DFT results

r2SCAN with HSE06's shift predicts that amorphous 23.9In2O3·38.7SnO2·32.3ZnO·5.2Al2O3 (remark: a learned potential made the glass) has a refractive index at 633 nm of 2.065.